DFT results

DFT (PBE) predicts that B2NP (R3m, rhombohedral) (under biaxial strain of +2% in the (0001) plane, other dimensions fixed) has a theoretical minimum direct band gap of 1.213 eV.
DFT-LDA predicts that HfTi2VO8 (P2, monoclinic) (-2% uniaxial strain parallel to [010]) has a longest V bond length in the first coordination shell of 1.930 Å and a mean transverse normal strain of 0.883 %.